First-principles data

Ba-Pd-Bi compound Ba2Pd2Bi3 (space group Cmcm) | r2SCAN+rVV10 | avg. Bader charge (Ba) 1.21 e | avg. Bader charge (Pd) -0.49 e | avg. Bader charge (Bi) -0.48 e
Co2NiRh5 (space group I4/mmm) | r2SCAN | avg. Bader charge (Co) 0.47 e | avg. Bader charge (Ni) 0.15 e | avg. Bader charge (Rh) -0.22 e
Mg-Ni-Pt compound MgNi2Pt9 (space group P4/mmm) | r2SCAN | avg. Bader charge (Mg) 1.66 e | avg. Bader charge (Ni) 0.55 e | avg. Bader charge (Pt) -0.31 e
Mg-Pd-Au compound MgPd3Au12 (space group P4/mmm) | r2SCAN | avg. Bader charge (Mg) 1.65 e | avg. Bader charge (Pd) 0.07 e | avg. Bader charge (Au) -0.16 e
rubidium barium tantalum sulfide (RbBaTaS4) (space group P2_1/m) | r2SCAN+rVV10 | avg. Bader charge (Rb) 0.84 e | avg. Bader charge (Ba) 1.51 e | avg. Bader charge (Ta) 2.03 e | avg. Bader charge (S) -1.10 e
Ca8Sb5Te (space group I-4) | r2SCAN+rVV10 | avg. Bader charge (Ca) 1.39 e | avg. Bader charge (Sb) -1.92 e | avg. Bader charge (Te) -1.53 e
Ti-Pd-Au compound Ti3PdAu (space group I4mm) | r2SCAN | avg. Bader charge (Ti) 0.72 e | avg. Bader charge (Pd) -1.03 e | avg. Bader charge (Au) -1.12 e
terbium manganese copper phosphide (Tb2Mn3Cu9P7) (space group P-6) | r2SCAN | avg. Bader charge (Tb) 1.67 e | avg. Bader charge (Mn) 0.99 e | avg. Bader charge (Cu) 0.18 e | avg. Bader charge (P) -1.14 e
rubidium copper zirconium chloride (RbCu2ZrCl8) (space group P-1) | r2SCAN+U+rVV10 | avg. Bader charge (Rb) 0.89 e | avg. Bader charge (Cu) 0.83 e | avg. Bader charge (Zr) 2.45 e | avg. Bader charge (Cl) -0.62 e
Pd-Ag-Bi compound Pd5AgBi2 (space group I4/mmm) | r2SCAN | avg. Bader charge (Pd) -0.24 e | avg. Bader charge (Ag) 0.09 e | avg. Bader charge (Bi) 0.55 e
SnLa4GeO (space group Cmcm) | r2SCAN | avg. Bader charge (La) 1.36 e | avg. Bader charge (Sn) -2.01 e | avg. Bader charge (Ge) -1.99 e | avg. Bader charge (O) -1.43 e
Sr2PdCuP2 (space group P-6m2) | r2SCAN | avg. Bader charge (Sr) 1.43 e | avg. Bader charge (Pd) -0.56 e | avg. Bader charge (Cu) -0.05 e | avg. Bader charge (P) -1.12 e
RbSrMgI5 (space group C2/c) | r2SCAN+rVV10 | avg. Bader charge (Rb) 0.85 e | avg. Bader charge (Sr) 1.55 e | avg. Bader charge (Mg) 1.65 e | avg. Bader charge (I) -0.81 e
Mg-Ni-Zn compound Mg5NiZn4 (space group P4/mmm) | r2SCAN | avg. Bader charge (Mg) 1.55 e | avg. Bader charge (Ni) -1.78 e | avg. Bader charge (Zn) -1.49 e
ordered Au7In0.5Al0.5 (space group Amm2) | r2SCAN | avg. Bader charge (Au) -0.20 e | avg. Bader charge (In) 0.98 e | avg. Bader charge (Al) 1.82 e
InAu2AgMg2Y3 (space group Amm2) | r2SCAN | avg. Bader charge (Y) 1.67 e | avg. Bader charge (Mg) 1.37 e | avg. Bader charge (Ag) -2.24 e | avg. Bader charge (Au) -2.49 e | avg. Bader charge (In) -0.54 e
sodium barium bismuth oxide (NaBa4Bi3O) (space group I4/mcm) | r2SCAN+rVV10 | avg. Bader charge (Na) 0.80 e | avg. Bader charge (Ba) 1.30 e | avg. Bader charge (Bi) -1.51 e | avg. Bader charge (O) -1.45 e
strontium thallium hydride (Sr9Tl4H) (space group I4/m) | r2SCAN | avg. Bader charge (Sr) 1.19 e | avg. Bader charge (Tl) -2.47 e | avg. Bader charge (H) -0.86 e
CsSb2F7 (space group C2/c) | r2SCAN | avg. Bader charge (Cs) 0.95 e | avg. Bader charge (Sb) 2.21 e | avg. Bader charge (F) -0.77 e
strontium lanthanum manganese oxide (SrLaMn2O6) (space group Imm2) | r2SCAN+U | avg. Bader charge (Sr) 1.62 e | avg. Bader charge (La) 2.17 e | avg. Bader charge (Mn) 1.91 e | avg. Bader charge (O) -1.27 e
La-Pd-Bi compound LaPd2Bi (space group Pmmn) | r2SCAN | avg. Bader charge (La) 1.55 e | avg. Bader charge (Pd) -0.64 e | avg. Bader charge (Bi) -0.28 e
RbNaV2O6 (space group C2/c) | r2SCAN | avg. Bader charge (Rb) 0.88 e | avg. Bader charge (Na) 0.90 e | avg. Bader charge (V) 2.25 e | avg. Bader charge (O) -1.05 e
yttrium platinum germanide (Y3PtGe3) (space group C2/m) | r2SCAN | avg. Bader charge (Y) 1.62 e | avg. Bader charge (Pt) -1.52 e | avg. Bader charge (Ge) -1.11 e
Pr-Mg-Co compound Pr4MgCo (space group F-43m) | r2SCAN | avg. Bader charge (Pr) 0.62 e | avg. Bader charge (Mg) -0.61 e | avg. Bader charge (Co) -1.74 e
magnesium mercury selenide (MgHg2Se3) (space group Imm2) | r2SCAN+rVV10 | avg. Bader charge (Mg) 1.64 e | avg. Bader charge (Hg) 0.44 e | avg. Bader charge (Se) -0.84 e
CuTlPO4 (space group C2/c) | r2SCAN+U | avg. Bader charge (Tl) 0.82 e | avg. Bader charge (Cu) 1.25 e | avg. Bader charge (P) 3.85 e | avg. Bader charge (O) -1.48 e
rubidium cobalt osmium phosphide (RbCoOsP2) (space group I-4m2) | r2SCAN | avg. Bader charge (Rb) 0.78 e | avg. Bader charge (Co) 0.23 e | avg. Bader charge (Os) -0.15 e | avg. Bader charge (P) -0.43 e
Zr-Pt-Zn-In compound ZrPtZnIn (space group F-43m) | r2SCAN | avg. Bader charge (Zr) 1.58 e | avg. Bader charge (Pt) -1.66 e | avg. Bader charge (Zn) -0.25 e | avg. Bader charge (In) 0.32 e
Ca3OSe2 (space group C2/c) | r2SCAN | avg. Bader charge (Ca) 1.51 e | avg. Bader charge (O) -1.49 e | avg. Bader charge (Se) -1.52 e
Pd7O8 (space group Pm-3) | r2SCAN | avg. Bader charge (Pd) 1.00 e | avg. Bader charge (O) -0.88 e
La-Ir-Zn compound La2IrZn2 (space group C2/m) | r2SCAN | avg. Bader charge (La) 1.30 e | avg. Bader charge (Ir) -1.63 e | avg. Bader charge (Zn) -0.49 e
K2NaI3 (space group Immm) | r2SCAN+rVV10 | avg. Bader charge (K) 0.82 e | avg. Bader charge (Na) 0.88 e | avg. Bader charge (I) -0.84 e